First-principles data

When the Y–Ta complex (Y<sub>Hf</sub>–Ta<sub>Hf</sub>) in baddeleyite-type hafnium dioxide (charge -1, spin 1/2, about C1 symmetry, nucleus: Hf with 7 O at 2.01 to 2.28 Å, 3.4 Å from the atom with the most spin) is calculated with r²SCAN on HSE06 geometries, the Voronoi atomic spin population ρ is 0.013 electrons.
We ran HSE06 on the Ti–Cl complex (Ti<sub>Si</sub>–Cl<sub>C</sub>) in 4H-carborundum (4H polytype, charge +2, spin 1/2, on the quasi-cubic site of C and the quasi-cubic site of Si, about Cs symmetry, nucleus: Ti with 4 C at 1.96 to 2.34 Å, 1 Cl at 2.42 Å and 1 Si at 2.62 Å, part of the defect and with the most spin) and found that its Voronoi atomic spin population ρ is 0.754 electrons, its site-projected net spin of s character (PAW sphere) is 0.005 electrons, its p-orbital spin population in the atom's PAW sphere is 0.004 electrons and its d-projected spin magnetization within the atom's PAW sphere is 0.697 electrons.
We ran PBEsol on HSE06 geometries on the Zn–Se complex (Zn<sub>Si</sub>–Se<sub>Si</sub>) in c-elemental silicon (charge +1, spin 1/2, about Cs symmetry, nucleus: Si with 4 Si at 2.35 to 2.37 Å, 2.35 Å from the atom with the most spin, mean of 2 alike) (remark: probably depends on the cell's size) and found that its Voronoi atomic spin population ρ is 0.029 electrons.